Computed values

Formula & Space group & Case & Functional & Remark & Result & measured \\
\hline
zinc-blende GaN & F-43m & (110) surface, 8.0 Å film & DFT-PBEsol & - & avg. NN distance r_NN 1.902 Å; z_max − z_min of the slab's atomic positions 6.441 Å; min. internuclear distance 1.844 Å & - \\
Ir3SnO8 & P2/m & neutral H at an interstitial site (H_i), supercell size: 24 atoms, reference: pure elements & DFT-PBE & doubtful: it includes the strain energy of another functional's geometry & formation energy E_f 0.17 eV & - \\
ScHfAg2 & P4/mmm & - & DFT-PBEsol & - & volume per atom 19.1 A^3/atom & - \\
ordered In0.5Ga0.5N & Cm & (010)-oriented surface, d_slab = 8.4 Å & DFT-PBEsol & - & ionization potential (IP) 5.53 eV & - \\
TiTaSi4 & Amm2 & - & DFT-PBE & - & density of states N(E) averaged over approximately E_F ± 0.4 eV 0.404 states/eV per atom & - \\
beta-Ge3N4 & P63/m & (0001) surface, 6.2 Å film & DFT-PBE & - & avg. NN distance r_NN 1.797 Å; z_max − z_min of the slab's atomic positions 5.287 Å; min. internuclear distance 1.744 Å & - \\
CoAgCu2 & P-6m2 & (11-20) surface, 3.9 Å film & DFT-PBEsol & - & specific surface energy 1.63 J/m² & - \\
2H-elemental silver & - & (0001)-oriented surface, d_slab = 4.7 Å & DFT-PBEsol & - & specific surface energy 1.01 J/m² & Ag (Fm-3m): mean surface energy 1.14 J/m² (crystal-vapour) \\
Ta3Ge4Si2 & C2 & (001)-oriented surface, d_slab = 13.4 Å & MS2 & - & work function 4.36 eV & - \\
Janus SnSSe & - & isolated sheet, 3 ML & PBE0@PBE & - & theoretical lowest direct band-gap energy E_dir 2.431 eV & - \\
ordered GaSe0.5S0.5 & R3m & isolated sheet, 3 ML & PBE+D3(BJ) & doubtful & electron affinity (EA) 3.76 eV & - \\
CdZnCl2Br2 & Cm & - & PET-OMAD-S+D3(BJ) (machine-learned potential) & - & enthalpy of formation -1.11 eV/atom & - \\
t-hafnium dioxide & - & (100)-oriented surface, d_slab = 8.9 Å & DFT-PBEsol & - & electron affinity (EA) 1.88 eV & HfO2 (phase not stated): electron affinity 2.7 eV \\
InGaNAs & R3m & - & DFT-PBE & - & lowest zone-center optical phonon frequency (negative if imaginary) 52.83 cm⁻¹ & - \\
Ti2GaSeS2 & C2 & (100)-oriented surface, d_slab = 3.5 Å & DFT-PBE & - & density of states N(E) averaged over approximately E_F ± 0.2 eV 0.716 states/eV per atom & - \\
Mg5CdO6 & C2/m & - & DFT-PBE & - & a-axis length 10.21 Å; b 3.065 Å; c lattice constant 8.744 Å; density ρ 4.420 g/cc; avg. NN distance r_NN 2.110 Å; β angle of the conventional unit cell 115.0 degrees & - \\